First-principles data

At the r2SCAN level, AuGeSr₂ (P4/mmm, #123) shows a density of states at the Fermi level with spin-orbit coupling of 0.46 per eV per atom.